First-principles data

1. NaLiSn2Cl6 [R3]: r2SCAN meta-GGA VRH shear modulus G 5.04 GPa, Hill Young's modulus E_H 13.09 GPa, elastic tensor component C11 21.36 GPa, elastic tensor component C12 13.19 GPa, elastic tensor component C13 5.57 GPa
2. Ba6SnO8 (barium tin oxide) [Fm-3m]: WC VRH shear modulus G 40.13 GPa, Hill Young's modulus E_H 103.1 GPa, elastic tensor component C11 142.7 GPa, elastic tensor component C12 48.38 GPa, elastic tensor component C44 36.03 GPa